Computed values

[HSE] InGaZnO4 (#10), Ir substituting for Ga, Ga and Zn ordered in rows, charge +3, spin 1/2, about Cs symmetry, nucleus: Ir with 5 O at 1.79 to 2.04 Å, part of the defect and with the most spin (remark: transition-metal guests' couplings missed their lab check; much of the isotropic part may be the PAW potential's error; the PAW potential made test molecules' isotropic parts too large; the orbital term is left out, and may be large; the isotropic part lacks core polarization; in a test radical the isotropic part was over 25% off the all-electron value): isotropic ¹⁹³Ir hyperfine coupling a = -70.1 MHz